Calculated properties

compound & symmetry & case & method & remark & result & measured \\
\hline
CoMoRuW & Pmm2, No. 25 & - & LAK & - & N(E) within ~0.2 eV of E$_{F}$ 1.006 states/eV per atom; average v$_{F}$ 3.572 10⁵ m/s & - \\
Pt$_{4}$Rh$_{5}$ & I4/mmm, No. 139 & +1.5% strain along [110], no Poisson relaxation & PBEsol & - & N(E) within ~0.2 eV of E$_{F}$ 1.751 states/eV per atom; energy difference ΔE with respect to the unstrained lattice 4.070 meV atom⁻¹; uniaxial stress (tension positive) 6.129 GPa & - \\
SrAg4Zn & P-6m2 & +1% biaxial strain in the (0001) plane & optB88-vdW & doubtful & N(E) within ~0.2 eV of E$_{F}$ 0.437 states/eV per atom & - \\
GeHfTa & I4/mmm, No. 139 & - & PBEsol & - & N(E) within ~0.2 eV of E$_{F}$ 0.454 states/eV per atom; Hill shear modulus 69.07 GPa; E$_{Hill}$ 182.3 GPa; C$_{11}$ 213.1 GPa; C$_{12}$ 182.6 GPa; C$_{13}$ 98.11 GPa & - \\
CoCu & P-3m1 & at 10 GPa & PBEsol & - & N(E) within ~0.2 eV of E$_{F}$ 0.733 states/eV per atom; spin polarization ratio near the Fermi energy -54.72 %; largest atomic spin magnetic moment 1.581 Bohr magnetons & - \\
Al$_{4}$Co$_{5}$Cu & P4/mmm, No. 123 & lattice parameters set to Ir$_{5}$CuAl$_{4}$ values & PBEsol+SOC & - & N(E) within ~0.2 eV of E$_{F}$ 0.838 states/eV per atom; largest atomic spin magnetic moment 0.752 Bohr magnetons; maximum on-site orbital magnetic moment (absolute value) 0.050 Bohr magnetons & - \\
In$_{2}$LuMgPd$_{4}$ & R-3m, No. 166 & - & PBEsol & - & N(E) within ~0.2 eV of E$_{F}$ 0.369 states/eV per atom & - \\
CuCo7 & P-6m2 & - & HISS & - & N(E) within ~0.2 eV of E$_{F}$ 0.277 states/eV per atom; spin polarization ratio near the Fermi energy -28.05 %; largest atomic spin magnetic moment 2.142 Bohr magnetons & - \\
Cu$_{6}$Hf$_{3}$Ti & Amm2, No. 38 & lattice parameters set to Hf$_{3}$TiPt$_{6}$ values & LDA & - & N(E) within ~0.2 eV of E$_{F}$ 0.929 states/eV per atom; spin polarization ratio near the Fermi energy 0.30 %; largest atomic spin magnetic moment 0.217 Bohr magnetons & - \\
Mg$_{2}$Ni$_{2}$Si$_{3}$ & C2/m, No. 12 & - & BLYP & - & N(E) within ~0.2 eV of E$_{F}$ 0.293 states/eV per atom & - \\
AlIrMnNi & Pmmm, No. 47 & - & PBEsol & - & N(E) within ~0.2 eV of E$_{F}$ 0.441 states/eV per atom; average v$_{F}$ 4.055 10⁵ m/s; spin polarization ratio near the Fermi energy 8.67 %; largest atomic spin magnetic moment 3.404 Bohr magnetons; magnetocrystalline anisotropy energy (positive for an easy axis) -0.930 meV atom⁻¹; magnetocrystalline anisotropy constant K (K > 0 for an easy axis) -11.67 MJ/m³ & - \\
tetragonal N$_{3}$Nb$_{4}$ & - & uniaxial strain ε = -0.75% along [110] & optPBE-vdW & - & N(E) within ~0.2 eV of E$_{F}$ 0.401 states/eV per atom & - \\
Ce3Ni2B2N3 & I4/mmm & +1% biaxial strain in the (001) plane, other dimensions held & SOGGA11 & - & N(E) within ~0.2 eV of E$_{F}$ 1.149 states/eV per atom & - \\
FeSi-type AlPt & - & uniaxial strain ε = -0.8% along [001] & TASK & - & N(E) within ~0.2 eV of E$_{F}$ 0.165 states/eV per atom & - \\
CoPd$_{3}$ & R-3m, No. 166 & at 10 gigapascals & HSE06 & - & N(E) within ~0.2 eV of E$_{F}$ 0.386 states/eV per atom; spin polarization ratio near the Fermi energy -36.84 %; largest atomic spin magnetic moment 2.311 Bohr magnetons & CoPd3 (phase not stated) at ambient pressure: ordered moment = 2 μB (for Co, neutron diffraction) \\
Al$_{3}$Co$_{4}$ & I4/mmm, No. 139 & - & BLYP & - & N(E) within ~0.2 eV of E$_{F}$ 1.020 states/eV per atom; spin polarization ratio near the Fermi energy -54.90 %; largest atomic spin magnetic moment 1.214 Bohr magnetons & - \\